Simulation summary

With PBE, we obtain for rhombohedral Cd1 O3 Sn1 [#155] (+3% (11-20) biaxial strain, out-of-plane dimension fixed) a mean distance to the nearest neighbour of 2.166 Å, a shortest distance from Cd to its first shell of neighbours of 2.258 Å and a longest distance from Cd to its first shell of neighbours of 2.645 Å.